Calculated properties

HSE06 predicts that LaZnAs2 (P4/nmm) (remark: doubtful: it includes the strain energy of another functional's geometry) has a formation energy of -0.91 eV per atom.
r2SCAN gives the point defect V<sub>Pb</sub><sup>×</sup> in Pb<sub>2</sub>SeTe (I4<sub>1</sub>/amd, tetragonal) (32-atom cell) a mean outward shift of the defect site's first shell of neighbours of 0.059 Å and a largest shift of a host atom of 0.135 Å.
HSE06 predicts that the point defect Au<sub>Mg</sub> in CaTi2O4-type MgAl<sub>2</sub>O<sub>4</sub> (1 in 10) has a calculated widest gap near the Fermi level of 2.667 eV, a calculated gap between filled and empty levels of 2.462 eV, a net spin moment of the cell of 1 μB and a largest spin moment on one atom of 0.537 μB.
PBEsol predicts that Ta<sub>4</sub>VGe<sub>3</sub> (I4/mcm, tetragonal) has a volume of 15.6 Å³ per atom.
r2SCAN predicts that Al<sub>6</sub>BAs<sub>7</sub> (R3m, rhombohedral) has a lattice constant a of 3.936 Å and a lattice constant c of 67.80 Å.
r2SCAN+SOC predicts that IrPTe (001) (Pbca, orthorhombic) (18.3 Å film) has an electron affinity of 4.27 eV.
HISS gives a (110) film of LaPt (about 13 Å thick) a density of states within about 0.2 eV of the Fermi level of 0.477 states/eV per atom.
r2SCAN predicts that the point defect Li<sub>Ge</sub> in CuAl2-type FeGe<sub>2</sub> (1 in 16) has a lattice constant a of 5.946 Å, a lattice constant c of 4.884 Å, a mean distance from the doped site to its 15 nearest neighbours of 2.887 Å and a change in volume per atom of 0.167 %.
BEEF-vdW predicts that MnFe<sub>2</sub>F<sub>8</sub> (110) (I-42m, tetragonal) (10.0 Å film) (remark: not the ground state) has a density of states within about 0.2 eV of the Fermi level of 0.414 states/eV per atom, a spin polarisation near the Fermi level of -43.07 % and a largest spin moment on one atom of 4.612 μB.
HSE06 gives Rb2CuAuI4Br2 (Fmmm) (remark: doubtful: the cell and its end members may not have kept one structure) an energy of mixing from Rb2CuAuI6 and Rb2CuAuBr6 in the I4/mmm structure of 12.42 meV/atom.
optPBE-vdW predicts that the point defect P<sub>Ge</sub> in GeSi<sub>6</sub>C (R3m, rhombohedral) (1 in 4) has a density of states within about 0.4 eV of the Fermi level of 0.124 states/eV per atom.
HSE06 predicts that the point defect V<sub>Mn</sub><sup>×</sup> in TaNbMoMn (F-43m, cubic) (32-atom cell, from the pure elements) (remark: doubtful: it includes the strain energy of another functional's geometry) has a formation energy of 1.25 eV.
HISS predicts that KAsF<sub>6</sub> (010) (C2/m, monoclinic) (15.4 Å film) has an ionization potential of 12.31 eV.
HISS+SOC predicts that a (110) film of LuCd (about 13 Å thick, with Pd for the outermost Cd) has a calculated band gap of 0.00 eV.
HSE06+D3(BJ) predicts that La<sub>3</sub>ScI<sub>4</sub>Br<sub>4</sub> (Cm, monoclinic) has a volume of 33.6 Å³ per atom.
PBEsol predicts that a (11-20) film of RbCrVCl<sub>6</sub> (about 9 Å thick, with F for the outermost Cl) has a mean distance to the nearest neighbour of 2.242 Å, a height between the outermost atoms of 8.935 Å and a distance from a replaced site to the nearest atom of the rest of the film of 1.825 Å.
AM05 gives La<sub>2</sub>PtAl (R3m, rhombohedral) a density of states within about 0.4 eV of the Fermi level of 0.791 states/eV per atom.
HSE06 predicts that a (11-20) film of BaAg<sub>2</sub>Al (about 11 Å thick (on the ordered crystal's own axes)) has a calculated band gap of 0.00 eV.
HSE06 gives the (0001) surface of IrZn2Ge (P63/mmc) (16.4 Å film) (remark: doubtful: it includes the strain energy of another functional's geometry) a surface energy of 1.14 J/m².
HSE06 gives rock-salt CeO (remark: doubtful: it includes the strain energy of another functional's geometry) a formation energy of -2.92 eV per atom.
HISS predicts that Ti4InN (P21/m) has a density of states within about 0.4 eV of the Fermi level of 0.514 states/eV per atom.
PBEsol gives a (001) film of WAl (about 11 Å thick, with Ga for the outermost Al) (remark: doubtful) a density of states within about 0.2 eV of the Fermi level of 0.548 states/eV per atom.
r2SCAN predicts that a W dopant on a Nb site (site 3 of 3) in a sheet of Nb3ReSe8 (substituted fraction x = 1/9) has a density of states within about 0.4 eV of the Fermi level of 0.338 states/eV per atom, a spin polarisation near the Fermi level of 8.17 %, a net spin moment of the cell of 1.03 μB and a largest spin moment on one atom of 0.368 μB.
LDA gives the point defect Pd<sub>Cd</sub><sup>×</sup> in CaPdCd (Pnma, orthorhombic) (24-atom cell) a density of states within about 0.4 eV of the Fermi level of 0.409 states/eV per atom.